{"compound": "Mg3FeO4", "space_group": "P21/m", "method": "r2SCAN+U", "electron density-of-states effective mass [mₑ]": 12, "effective density of states in the conduction band at 300 K [per cm³]": 1e+21, "E(next same-spin CB) − E(lowest CB) [eV]": 0.01, "hole effective mass mh* [mₑ]": 5.0, "DOS effective mass m*_DOS (holes) [mₑ]": 12, "300 K effective density of valence-band states NV [per cm³]": 1.1e+21}
{"compound": "rhombohedral Sb2SiTe4", "space_group": "R-3m, #166", "method": "r2SCAN+rVV10", "electron density-of-states effective mass [mₑ]": 1.0, "effective density of states in the conduction band at 300 K [per cm³]": 2.7e+19, "E_CB2 − E_CB1 [eV]": 0.00, "hole effective mass mh* [mₑ]": 0.078, "DOS effective mass m*_DOS (holes) [mₑ]": 0.095, "300 K effective density of valence-band states NV [per cm³]": 7.3e+17}
{"compound": "triclinic FePa(PO4)2", "space_group": "P-1, #2", "method": "r2SCAN+U", "electron density-of-states effective mass [mₑ]": 30, "effective density of states in the conduction band at 300 K [per cm³]": 4e+21, "E(next same-spin CB) − E(lowest CB) [eV]": 0.32, "DOS effective mass m*_DOS (holes) [mₑ]": 29, "300 K effective density of valence-band states NV [per cm³]": 3.8e+21, "spacing between the uppermost valence band and the next one of like spin [eV]": 0.82}
{"compound": "orthorhombic LiGaSnO4", "space_group": "Imma, #74", "method": "DFT (r2SCAN)", "electron density-of-states effective mass [mₑ]": 0.35, "effective density of states in the conduction band at 300 K [per cm³]": 5.1e+18, "E_CB2 − E_CB1 [eV]": 2.78, "hole effective mass mh* [mₑ]": 1.9, "DOS effective mass m*_DOS (holes) [mₑ]": 7.5, "300 K effective density of valence-band states NV [per cm³]": 5.1e+20}
{"compound": "monoclinic Ca2PbHgCl8", "space_group": "P2/m, #10", "method": "r2SCAN+rVV10", "electron density-of-states effective mass [mₑ]": 2.2, "effective density of states in the conduction band at 300 K [per cm³]": 8.4e+19, "E_CB2 − E_CB1 [eV]": 1.47, "hole effective mass mh* [mₑ]": 1.6, "DOS effective mass m*_DOS (holes) [mₑ]": 2.0, "300 K effective density of valence-band states NV [per cm³]": 7.3e+19}
{"compound": "trigonal Sb2Te3 (antimony tritelluride)", "space_group": "P-3m1, #164", "method": "r2SCAN+rVV10", "electron density-of-states effective mass [mₑ]": 0.52, "effective density of states in the conduction band at 300 K [per cm³]": 9.3e+18, "E_CB2 − E_CB1 [eV]": 0.14, "hole effective mass mh* [mₑ]": 0.21, "DOS effective mass m*_DOS (holes) [mₑ]": 0.19, "300 K effective density of valence-band states NV [per cm³]": 2.1e+18, "measured": "Sb2Te3 (R-3m): hole mass = 0.34 m_e (lower valence band, pocket principal axis m2)"}
{"compound": "orthorhombic CoC2N4H2 (cobalt(II) hydrogencyanamide)", "space_group": "Pnnm, #58", "method": "DFT (r2SCAN)", "electron density-of-states effective mass [mₑ]": 1.6, "effective density of states in the conduction band at 300 K [per cm³]": 5e+19, "E(next same-spin CB) − E(lowest CB) [eV]": 0.18, "separation between the spin-up and spin-down conduction band minima [eV]": 2.59, "hole effective mass mh* [mₑ]": 3.7, "DOS effective mass m*_DOS (holes) [mₑ]": 2.9}
{"compound": "cubic Tl2ZnCoF6", "space_group": "Fm-3m, #225", "method": "r2SCAN+U", "electron density-of-states effective mass [mₑ]": 20, "effective density of states in the conduction band at 300 K [per cm³]": 2.2e+21, "E(next same-spin CB) − E(lowest CB) [eV]": 0.02, "hole effective mass mh* [mₑ]": 9.0, "DOS effective mass m*_DOS (holes) [mₑ]": 8.3, "300 K effective density of valence-band states NV [per cm³]": 6e+20}
{"compound": "triclinic C7H9ClN4O2", "space_group": "P-1, #2", "method": "r2SCAN+rVV10", "electron density-of-states effective mass [mₑ]": 9.7, "effective density of states in the conduction band at 300 K [per cm³]": 7.6e+20, "E_CB2 − E_CB1 [eV]": 0.01, "hole effective mass mh* [mₑ]": 12, "DOS effective mass m*_DOS (holes) [mₑ]": 9.1, "300 K effective density of valence-band states NV [per cm³]": 6.9e+20}
{"compound": "tetragonal Sr2FeO3Br", "space_group": "P4/nmm, #129", "method": "r2SCAN+U+rVV10", "electron density-of-states effective mass [mₑ]": 18, "effective density of states in the conduction band at 300 K [per cm³]": 1.9e+21, "E(next same-spin CB) − E(lowest CB) [eV]": 0.00, "hole effective mass mh* [mₑ]": 1.2, "DOS effective mass m*_DOS (holes) [mₑ]": 4.0, "300 K effective density of valence-band states NV [per cm³]": 2e+20}
{"compound": "orthorhombic Li2C2 (dilithium acetylide)", "space_group": "Immm, #71", "method": "DFT (r2SCAN)", "electron density-of-states effective mass [mₑ]": 0.71, "effective density of states in the conduction band at 300 K [per cm³]": 1.5e+19, "E_CB2 − E_CB1 [eV]": 2.15, "hole effective mass mh* [mₑ]": 2.2, "DOS effective mass m*_DOS (holes) [mₑ]": 5.0, "300 K effective density of valence-band states NV [per cm³]": 2.8e+20}
{"compound": "triclinic CaMg5(CO3)(PO4)3(OH)", "space_group": "P-1, #2", "method": "r2SCAN+rVV10", "electron density-of-states effective mass [mₑ]": 0.55, "effective density of states in the conduction band at 300 K [per cm³]": 1e+19, "E_CB2 − E_CB1 [eV]": 0.39, "hole effective mass mh* [mₑ]": 22, "DOS effective mass m*_DOS (holes) [mₑ]": 16, "300 K effective density of valence-band states NV [per cm³]": 1.6e+21}